Calculated properties

At the r2SCAN+D3(BJ) level, ordered SnSSe0.5Te0.5 (Pm, #6) shows a unit-cell parameter a of 6.232 angstrom, a b lattice parameter of 3.826 angstrom, a c-axis lattice parameter of 6.602 angstrom, a ρ_calc of 5.361 g/cm3, an average nearest-neighbour interatomic distance of 2.673 angstrom and a conventional-cell β of 90.15 °. At the DD-r2SCANH level, neutral cadmium on the zinc site (next to 2 S and 2 Se) in Cd3Zn3S4Se2 (P-4m2, #115) (supercell of 24 atoms) shows a theoretical width of the largest electronic gap close to EF of 2.616 eV and a theoretical energy of the lowest unoccupied state relative to the highest occupied state of 2.616 eV.